First-principles data

Formula, Symmetry, Case, Method, Remark, Result, experimental value
cubic ZnSe, -, -0.8% uniaxial strain along [001], DFT-PBEsol, -, volumetric mass density 5.382 g/cm3; mean nearest-neighbour distance 2.437 angstrom; minimum distance from Zn to its nearest neighbors 2.437 angstrom; first-shell Zn bond distance (max.) 2.437 angstrom; mean lateral strain ε_lat 0.302 %, unstrained ZnSe (F-43m): density = 5.26 g/cm³ (300 K)
hexagonal close-packed Ag, -, -, GFN1-xTB (tight binding), without LO-TO splitting, highest optical phonon frequency at Γ 163 1/cm, -
Sr₃MgO₄, #221, -, PBE+D3(BJ), -, B0 98 GPa, -
GeSiO₄, #82, -, DFT-PBEsol, -, stiffness matrix element C33 63.26 GPa; stiffness matrix element C44 21.40 GPa; isotropic Poisson ratio (VRH) 0.157; polycrystalline longitudinal elastic wave velocity vl 4.395 km s⁻¹; transverse elastic wave velocity in the polycrystal 2.803 km s⁻¹; elastic Debye temperature θD 368.1 K, -